First-principles data

According to transition-state theory on rev-vdW-DF2//r2SCAN+rVV10, the reaction OH* + HexSH → C6H13S* + H2O (HexSH = hexanethiol) on amorphous HfO2 with 6.7 OH per nm² (1.19 nm² cell, gas at 10 Pa) (remark: this method missed its lab check on sticking probabilities; a higher saddle may lie on the way; an approximate top, which may be no true saddle; one patch of a glass that a learned potential made) has a log10(net TOF / s⁻¹) at 150 °C, without competing reactions of 3.9, a log10(net TOF / s⁻¹) at 250 °C, without competing reactions of 3.6, a log10(net TOF / s⁻¹) at 350 °C, without competing reactions of 3.2 and a log10(net TOF / s⁻¹) at 450 °C, without competing reactions of 2.8.

At the transition-state theory on ωB97M-V//r2SCAN+rVV10 level, the reaction [C11H19O2]* + Mo(CO)6 → [C11H19O2]Mo(CO)5* + CO at a full inhibitor layer of 2,2,6,6-tetramethyl-3,5-heptanedione (enol) (bound by Hthd + NH2* → C11H19O2* + NH3; 1.7 per nm²), less one molecule per cell, on non-crystalline Si<sub>3</sub>N<sub>4</sub> with 4.3 surface NH<sub>2</sub> and 4.3 surface NH per square nanometer (surface cell area 1.16 nm², p = 10 Pa) (remark: not checked against measurements; its edge-sharing tetrahedra may be unusually reactive; one patch of a glass that a learned potential made; the reference layer relaxed to a lower form; the slab has a lower form; with estimated vibrations) shows a log10(net TOF / s⁻¹) at 150 °C, without competing reactions of -12.9, a log10(net TOF / s⁻¹) at 250 °C, without competing reactions of -10.5 and a log10(net TOF / s⁻¹) at 350 °C, without competing reactions of -8.9.

At the transition-state theory on HSE06-D3(BJ)//r2SCAN+rVV10 level, the reaction O-[C5H13O2Si]* + MoO2Cl2 → O-MoO2Cl* + [C5H13O2Si]Cl at a full inhibitor layer of trimethoxy(propyl)silane (bound by Si(nPr)(OMe)3 + H* → SiC5H13O2* + CH4O; 1.6 per nm²), less one molecule per cell, on amorphous Ta2O5 with 4.7 OH per nm² (1.27 nm² cell, gas at 10 Pa) (remark: not checked against measurements; an unconfirmed saddle; one patch of a glass that a learned potential made; the separated products may be too high; the slab has a lower form; with estimated vibrations) shows a log10(net TOF / s⁻¹) at 250 °C, without competing reactions of -8.4, a log10(net TOF / s⁻¹) at 400 °C, without competing reactions of -6.7 and a log10(net TOF / s⁻¹) at 550 °C, without competing reactions of -5.6.

At the transition-state theory on rev-vdW-DF2//r2SCAN+rVV10 level, the reaction O-H* + SiMe3Cl → O-SiMe3* + HCl (SiMe3Cl = chlorotrimethylsilane) on amorphous SiO2 with 4.1 OH per nm² (1.45 nm² cell, gas at 10 Pa) (remark: this method missed its lab check on sticking probabilities; one patch of a glass that a learned potential made; the slab has a lower form) shows a log10(net TOF / s⁻¹) at 150 °C, without competing reactions of -8.5, a log10(net TOF / s⁻¹) at 250 °C, without competing reactions of -7.0, a log10(net TOF / s⁻¹) at 350 °C, without competing reactions of -6.0 and a log10(net TOF / s⁻¹) at 450 °C, without competing reactions of -5.3.

According to transition-state theory on rev-vdW-DF2//r2SCAN+rVV10, the reaction Ru(dmbd)(CO)3 → Ru(dmbd)(CO)3* (between the inhibitors; Ru(dmbd)(CO)3 = tricarbonyl(2,3-dimethylbutadiene)ruthenium) at a full inhibitor layer of butanal (bound by butanal → C4H7O* + ½ H2; 3.8 per nm²), less one molecule per cell, on clean ruthenium (0001) surface (surface cell area 1.57 nm², p = 10 Pa) (remark: not checked against measurements; from a constrained structure, not a true saddle; the inhibitors move aside, over an unknown barrier; the top may be a constrained point on the way into the layer; with estimated vibrations) has a log10(net TOF / s⁻¹) at 150 °C, without competing reactions of -10.1, a log10(net TOF / s⁻¹) at 250 °C, without competing reactions of -8.6 and a log10(net TOF / s⁻¹) at 350 °C, without competing reactions of -7.6.

According to transition-state theory on optB88-vdW//r2SCAN+rVV10, the reaction Mo(PhEt)2 → Mo(PhEt)* + PhEt* (Mo(PhEt)2 = bis(ethylbenzene)molybdenum) at a full inhibitor layer of acetylacetone (enol) (bound by Hacac → C5H7O2* + ½ H2; 3.4 per nm²) on bare TiN(100) slab (surface cell area 1.78 nm², p = 10 Pa) (remark: not checked against measurements; a surface atom is drawn up, over an unknown barrier; from a constrained structure, not a true saddle; the final products' energy is unknown; with estimated vibrations) has a log10(net TOF / s⁻¹) at 150 °C, without competing reactions of -85.6, a log10(net TOF / s⁻¹) at 250 °C, without competing reactions of -69.6 and a log10(net TOF / s⁻¹) at 350 °C, without competing reactions of -58.7.

At the transition-state theory on r2SCAN+rVV10 level, the reaction O-H* + MoF6 → O-MoF5* + HF at a full inhibitor layer of acetic acid (bound by AcOH + OH* → C2H3O2* + H2O; 5.4 per nm²) on amorphous Al<sub>2</sub>O<sub>3</sub> with 7.2 OH/nm² (surface cell area 1.11 nm², p = 10 Pa) (remark: not checked against measurements; from a constrained structure, not a true saddle; one patch of a glass that a learned potential made; the constraint may raise the top; the reference layer relaxed to a lower form; the slab has a lower form; the true top may be higher; with estimated vibrations) shows a log10(net TOF / s⁻¹) at 250 °C, without competing reactions of -23.0, a log10(net TOF / s⁻¹) at 400 °C, without competing reactions of -18.2 and a log10(net TOF / s⁻¹) at 550 °C, without competing reactions of -15.0.

According to transition-state theory on rev-vdW-DF2//r2SCAN+rVV10, the reaction Mo(PhEt)2 → C16H19Mo* + H* (by C-H scission; Mo(PhEt)2 = bis(ethylbenzene)molybdenum) at a full inhibitor layer of pyridine (bound by pyridine → C5H4N* + ½ H2; 4.7 per nm²) on bare W(110) (1.48 nm² cell, gas at 10 Pa) (remark: not checked against measurements; a structure isn't fully relaxed; assumes that the H is carried off; the inhibitors move aside, over an unknown barrier; with estimated vibrations) has a log10(net TOF / s⁻¹) at 150 °C, without competing reactions of -17.1, a log10(net TOF / s⁻¹) at 250 °C, without competing reactions of -14.4 and a log10(net TOF / s⁻¹) at 350 °C, without competing reactions of -12.5.

At the transition-state theory on rev-vdW-DF2//r2SCAN+rVV10 level, the reaction Hf(OtBu)4 → Hf(OtBu)3* + OtBu* (Hf(OtBu)4 = tetrakis(tert-butoxo)hafnium) at a full inhibitor layer of ethanol (bound by EtOH → C2H5O* + ½ H2; 4.7 per nm²), less one molecule per cell, on clean copper (111) surface (surface cell area 1.48 nm², p = 10 Pa) (remark: not checked against measurements; a product has no bond to the surface, and might desorb; includes a rearrangement of the surface; the inhibitors move aside, over an unknown barrier; with estimated vibrations) shows a log10(net TOF / s⁻¹) at 150 °C, without competing reactions of -14.4, a log10(net TOF / s⁻¹) at 250 °C, without competing reactions of -12.5 and a log10(net TOF / s⁻¹) at 350 °C, without competing reactions of -11.2.

According to transition-state theory on rev-vdW-DF2//r2SCAN+rVV10, the reaction [C5H7O2]* + Mo(PhEt)2 → [C5H7O2]Mo(PhEt)* + PhEt (Mo(PhEt)2 = bis(ethylbenzene)molybdenum) at a full inhibitor layer of acetylacetone (enol) (bound by Hacac → C5H7O2* + ½ H2; 3.3 per nm²), less one molecule per cell, on clean molybdenum (110) surface (surface cell area 1.54 nm², p = 10 Pa) (remark: not checked against measurements; a spectator ligand has slipped on or left its metal; an upper limit; assumes that the by-product leaves freely; from a constrained structure, not a true saddle; the final products' energy is unknown; with estimated vibrations) has a log10(net TOF / s⁻¹) at 150 °C, without competing reactions of -15.3, a log10(net TOF / s⁻¹) at 250 °C, without competing reactions of -12.8 and a log10(net TOF / s⁻¹) at 350 °C, without competing reactions of -11.0.